Calculated properties

formula & space group & case & method & result \\
\hline
monoclinic ordered Sn0.5Ge0.5SSe & #11 & substitutional Si on the Sn site (SiSn), 1 in 4 & r²SCAN+rVV10 & substitution energy 0.10 eV \\
Fe5Ni7 & C2/m & (100) surface, 5.3 Å film & EAM (force field) & γ_surf 1.73 J/m^2 \\
monoclinic MoWTaSe6 & #8 & two-dimensional structure, 1 layer & HSE06+D3(BJ) & calculated band-gap energy 0.00 eV \\
SrRhCoSi2 & I-4m2 & - & DFT-HSE06 & calculated band-gap energy 0.00 eV \\